{"formula": "IGZO (InGaZnO4)", "sg": "P2/m", "case": "V(O)–Li(Zn) center, Ga and Zn ordered in rows, charge -1, on the O site with 1 Zn at 1.98 Å and 3 In at 2.15 to 2.17 Å, atom: In with 5 O at 2.22 to 2.27 Å, 2.0 Å from the defect", "xc": "PBEsol ΔSCF on r²SCAN geometries", "remark": "such values missed their lab check, which had only other elements", "core-level In 3d binding-energy shift (relative to the same site in the perfect crystal) [eV]": -0.49, "core-level In 3d binding-energy shift (relative to the mean over In's sites in the perfect crystal) [eV]": -0.47}